Q: What does HSE06 hybrid DFT give for Rb$_{2}$NaCaF$_{6}$ (Fm$\bar{3}$m) (external pressure of 3 GPa) (remark: doubtful: a missing or small moment may come from starting with too little spin, or none)?
A: The electronic DOS in a window of about ±0.2 eV centered on the Fermi energy is 1.268 states/eV per atom.

Task: estimate the HSE06 hybrid DFT result for ZrNb3C3 (R3m) (remark: doubtful: the average over energy may be far from the value at the Fermi level itself, and can even change the other way).
Answer: electronic DOS in a window of about ±0.2 eV centered on the Fermi energy 0.575 states/eV per atom

Q: What does TM give for AgPd (I4$_{1}$/amd)?
A: The electronic DOS in a window of about ±0.2 eV centered on the Fermi energy is 0.352 states/eV per atom.

Q: What does HSE06 hybrid DFT give for ZrAgNi$_{4}$ (F$\bar{4}$3m)?
A: The electronic DOS in a window of about ±0.2 eV centered on the Fermi energy is 0.403 states/eV per atom.